At the DFT (r2SCAN) level, Ge on Zr's site in monoclinic ZrO2 (P21/c) (net spin 0 μB at charge 0 and 1 μB at charge -1) (remark: one charge is never the lowest (negative U); the host also self-traps holes; such energies were too low in their lab check) shows a classical (Franck-Condon) emission energy for radiative hole capture at charge -1 of 1.51 eV.
At the hybrid DFT (HSE06) level, the Tc_{Si} defect in 4H-carborundum (P6₃mc, #186) (at the k site of Si, total magnetic moment 2 μ_B for q = +1 and 1 μ_B for q = 0) (remark: such energies were too low in their lab check) shows a vertical photoluminescence energy for electron capture at charge +1 of 1.27 eV, a Franck-Condon photoionization energy for electron release from charge 0 of 1.78 eV, a classical (Franck-Condon) emission energy for radiative hole capture at charge 0 of 1.36 eV and a vertical excitation energy from the VBM to the defect level, initial charge state +1 of 1.87 eV.
According to hybrid DFT (HSE06), the Pd_{Hf} defect in baddeleyite-type hafnium(IV) oxide (M_tot = 1 μ_B at q = +1, M_tot = 0 μ_B at q = 0) (remark: such energies were too low in their lab check) has a vertical photoluminescence energy for electron capture at charge +1 of 4.18 eV.
At the DFT (r2SCAN) level, the Nᵢ defect in indium gallium zinc oxide (InGaZnO₄) (P2/m, #10) (ordered-cation model, N↑ − N↓ equivalent to 0 μB at q = +5 and 1 μB at q = +4) (remark: one charge is never the lowest (negative U); an unsure charge correction; one charge would lose its carrier to a band; such energies were too low in their lab check) shows a vertical photoluminescence energy for electron capture at charge +5 of 1.00 eV and a vertical excitation energy from the VBM to the defect level, initial charge state +5 of 0.79 eV.
At the HISS level, the Nᵢ defect in diamond cubic elemental silicon (M_tot = 0 μ_B at q = +1, M_tot = 1 μ_B at q = 0) (remark: such values missed their lab check) shows a vertical photoluminescence energy for electron capture at charge +1 of 0.65 eV, a Franck-Condon photoionization energy for electron release from charge 0 of 0.94 eV, a classical (Franck-Condon) emission energy for radiative hole capture at charge 0 of 0.48 eV and a vertical excitation energy from the VBM to the defect level, initial charge state +1 of 0.77 eV.
At the hybrid DFT (HSE06) level, the (P_{Si} + V_{O}) complex in alpha-quartz silicon(IV) oxide (P3₂21, #154) (N↑ − N↓ equivalent to 0 μB at q = +3 and 1 μB at q = +2, higher-lying local minimum at q = +3) (remark: the pair isn't bound at some charges; an unsure charge correction; such energies were too low in their lab check) shows a vertical photoluminescence energy for electron capture at charge +3 of 4.13 eV and a vertical excitation energy from the VBM to the defect level, initial charge state +3 of 3.69 eV.
According to DFT (r2SCAN), the Ni_{Al} defect in wurtzite aluminium nitride (M_tot = 2 μ_B at q = +1, M_tot = 3 μ_B at q = 0) (remark: such energies were too low in their lab check) has a vertical photoluminescence energy for electron capture at charge +1 of 4.32 eV and a vertical excitation energy from the VBM to the defect level, initial charge state +1 of 0.58 eV.
At the DFT (r2SCAN) level, the Mn_{Hf} defect in hafnium zirconate (HfZrO₄) (Pc, #7) (M_tot = 3 μ_B at q = 0, M_tot = 4 μ_B at q = -1) (remark: such energies were too low in their lab check) shows a vertical photoluminescence energy for electron capture at charge 0 of 1.43 eV and a Franck-Condon photoionization energy for electron release from charge -1 of 4.05 eV.